r²SCAN predicts that a lithium interstitial (Li_i) in HfZrO4 in #65 has a Bader charge of the Li atom (defect charge +1) of 0.87 e.